When the (11-20) facet of hexagonal WSiC2 in P63mc (t_film = 6.2 Å) is calculated with PBEsol, the average nearest-neighbour interatomic distance is 1.868 Å, the slab thickness d between the centres of the outermost atoms is 4.897 Å and the minimum distance between any two atoms is 1.788 Å.

When the (100) surface of rutile WO2 in P42/mnm (5.0 Å film) is calculated with PBE, the average nearest-neighbour interatomic distance is 1.949 Å, the slab thickness d between the centres of the outermost atoms is 5.141 Å and the minimum distance between any two atoms is 1.949 Å.

When the (110) facet of cubic indium(III) nitride in F-43m (t_film = 8.9 Å) is calculated with PBE, the average nearest-neighbour interatomic distance is 2.143 Å, the slab thickness d between the centres of the outermost atoms is 7.253 Å and the minimum distance between any two atoms is 2.086 Å.

We ran PBEsol on the (010) facet of orthorhombic HfZrTiN3 in Imm2 (t_film = 6.7 Å) and found that its average nearest-neighbour interatomic distance is 2.141 Å, its slab thickness d between the centres of the outermost atoms is 4.603 Å and its minimum distance between any two atoms is 2.021 Å.

When the (110) surface of B2 CoAl in Pm-3m (10.1 Å film) is calculated with PBE, the average nearest-neighbour interatomic distance is 2.439 Å, the slab thickness d between the centres of the outermost atoms is 8.270 Å and the minimum distance between any two atoms is 2.400 Å.

When the (11-20) facet of rhombohedral ordered In0.2Ga0.8P0.6As0.4 in R3m (t_film = 7.9 Å) is calculated with PBEsol, the average nearest-neighbour interatomic distance is 2.373 Å, the slab thickness d between the centres of the outermost atoms is 6.830 Å and the minimum distance between any two atoms is 2.318 Å.

We ran PBEsol on the (110) surface of Mn2FeNi in P4/mmm (4.0 Å film) and found that its average nearest-neighbour interatomic distance is 2.435 Å, its slab thickness d between the centres of the outermost atoms is 2.622 Å and its minimum distance between any two atoms is 2.382 Å.

We ran PBE+D3(BJ) on a 2D slab of α-arsenic (2 monolayers) and found that its average nearest-neighbour interatomic distance is 2.510 Å, its height difference Δz between the highest and lowest atoms is 4.927 Å and its average interlayer spacing is 3.581 Å.

When the (001) facet of MnP-type nickel monosilicide (t_film = 5.6 Å) is calculated with PBE, the average nearest-neighbour interatomic distance is 2.257 Å, the slab thickness d between the centres of the outermost atoms is 4.222 Å and the minimum distance between any two atoms is 2.241 Å.

When the (001) surface of IrPtSi2 in P21/m (6.1 Å film) is calculated with PBE, the average nearest-neighbour interatomic distance is 2.396 Å, the slab thickness d between the centres of the outermost atoms is 4.674 Å and the minimum distance between any two atoms is 2.394 Å.

When the (100) facet of orthorhombic CoNi2Si6 in Immm (t_film = 3.8 Å) is calculated with LDA, the average nearest-neighbour interatomic distance is 2.272 Å, the slab thickness d between the centres of the outermost atoms is 2.011 Å and the minimum distance between any two atoms is 2.268 Å.

We ran PBE on the (11-20) facet of L11 NiCu (t_film = 6.3 Å) and found that its average nearest-neighbour interatomic distance is 2.432 Å, its slab thickness d between the centres of the outermost atoms is 5.011 Å and its minimum distance between any two atoms is 2.371 Å.

When the (001) facet of monoclinic HfSnO4 in P21/c (t_film = 10.8 Å) is calculated with PBE, the average nearest-neighbour interatomic distance is 2.024 Å, the slab thickness d between the centres of the outermost atoms is 9.649 Å and the minimum distance between any two atoms is 1.947 Å.

When the (11-20) surface of HfZrN2 in P-6m2 (9.5 Å film) is calculated with PBE, the average nearest-neighbour interatomic distance is 2.186 Å, the slab thickness d between the centres of the outermost atoms is 7.928 Å and the minimum distance between any two atoms is 2.072 Å.

When a 2D slab of monoclinic HfPtS2Se2 in Pm (2 monolayers) is calculated with r2SCAN+D3(BJ), the average nearest-neighbour interatomic distance is 2.471 Å, the height difference Δz between the highest and lowest atoms is 9.192 Å and the average interlayer spacing is 5.998 Å.

When the (11-20) surface of Ga2AsBi in R3m (8.4 Å film) is calculated with LDA, the average nearest-neighbour interatomic distance is 2.495 Å, the slab thickness d between the centres of the outermost atoms is 7.386 Å and the minimum distance between any two atoms is 2.422 Å.

We ran rev-vdW-DF2 on a sheet of alpha-GeSe in Pnma (2 layers) and found that its average nearest-neighbour interatomic distance is 2.559 Å, its height difference Δz between the highest and lowest atoms is 8.145 Å and its average interlayer spacing is 5.548 Å.

We ran rev-vdW-DF2 on a sheet of PtAsF in P3m1 (2 layers) and found that its average nearest-neighbour interatomic distance is 2.359 Å, its height difference Δz between the highest and lowest atoms is 7.557 Å and its average interlayer spacing is 4.997 Å.

We ran r2SCAN on the (110) facet of beta-cristobalite silicon dioxide in I-42d (t_film = 8.8 Å) and found that its average nearest-neighbour interatomic distance is 1.583 Å, its slab thickness d between the centres of the outermost atoms is 8.083 Å and its minimum distance between any two atoms is 1.513 Å.

We ran PBEsol on the (10-10) surface of Ta2NbN3 in P-62m (13.5 Å film) and found that its average nearest-neighbour interatomic distance is 2.045 Å, its slab thickness d between the centres of the outermost atoms is 12.53 Å and its minimum distance between any two atoms is 1.964 Å.

We ran r2SCAN on the (100) facet of orthorhombic cobalt monophosphide (t_film = 7.5 Å) and found that its average nearest-neighbour interatomic distance is 2.177 Å, its slab thickness d between the centres of the outermost atoms is 6.812 Å and its minimum distance between any two atoms is 2.140 Å.

When the (010) facet of monoclinic Si2GeC in Cm (t_film = 6.9 Å) is calculated with PBEsol, the average nearest-neighbour interatomic distance is 2.004 Å, the slab thickness d between the centres of the outermost atoms is 6.927 Å and the minimum distance between any two atoms is 1.799 Å.

We ran PBEsol on the (110) facet of orthorhombic Ru2CoCu in Pmmm (t_film = 8.4 Å) (remark: doubtful) and found that its average nearest-neighbour interatomic distance is 2.469 Å, its slab thickness d between the centres of the outermost atoms is 6.509 Å and its minimum distance between any two atoms is 2.422 Å.

When the (110) facet of tetragonal MoNi in P4/nmm (t_film = 11.1 Å) is calculated with PBE, the average nearest-neighbour interatomic distance is 2.507 Å, the slab thickness d between the centres of the outermost atoms is 8.746 Å and the minimum distance between any two atoms is 2.484 Å.